{"formula": "ThMn2Si2", "sg": "I4/mmm", "case": "spins parallel", "xc": "HSE06", "calculated band gap [eV]": 0.00}
{"formula": "Ca6VSO7", "sg": "F-43m", "xc": "LAK", "remark": "doubtful: the average over energy may be far from the value at the Fermi level itself, and can even change the other way", "electronic density of states near the Fermi level (within about 0.4 eV) [states/eV per atom]": 0.274}
{"formula": "ordered Ga0.8Al0.2As", "sg": "No. 82", "case": "+1.5% (001) biaxial strain", "xc": "GW (G0W0 from PBE)", "calculated band gap [eV]": 1.30, "experimental value": "Ga0.8Al0.2As (alloy, F-43m): band gap = 1.7 eV (film, host layers of quantum well solar cell)"}
{"formula": "Fe2Te3", "sg": "R-3", "xc": "SevenNet-0 (machine-learned potential)", "formation enthalpy [eV/atom]": -0.12}
{"formula": "SrFeSn2Ge", "sg": "No. 107", "xc": "optB88-vdW", "net magnetization [μB per atom]": 0.24}
{"formula": "Zr2NbSn2Se10", "sg": "No. 156", "xc": "rev-vdW-DF2", "formation enthalpy [eV/atom]": -0.82}
{"formula": "Co5Pd", "sg": "P4/mmm", "case": "+3% biaxial strain in the (110) plane, other dimensions held", "xc": "GGA-PBEsol", "mean nearest-neighbour (NN) spacing [Å]": 2.474, "shortest Pd nearest-neighbour distance [Å]": 2.576, "distance from Pd to its farthest first-shell neighbor [Å]": 2.706}
{"formula": "K2TaBr6", "sg": "No. 225", "case": "+1.5% (001) biaxial strain", "xc": "GGA-PBEsol", "electronic density of states near the Fermi level (within about 0.2 eV) [states/eV per atom]": 0.890, "energy difference ΔE with respect to the unstrained lattice [meV per atom]": 0.814, "mean biaxial stress (tension positive) [GPa]": 0.271}